Ga on Ge's site next to S on Ge's site in diamond-cubic Ge (Fd-3m) (at the measured lattice, charge 0, spin 1/2, about C3v symmetry, nucleus: Ge with 4 Ge at 2.45 to 2.46 Å, 9.78 Å from the atom with the most spin, mean of 3 alike) was studied in HSE06 hybrid DFT (remark: the cell is far too small for this state; sensitive to the k-mesh; rough, as it's sensitive to the k-mesh; the isotropic part lacks core polarization), where its ⁷³Ge Fermi contact hyperfine interaction equals -6.58 MHz and its uniaxial part (A∥ − A_iso)/2 of the Ge-73 hyperfine tensor equals -0.10 MHz.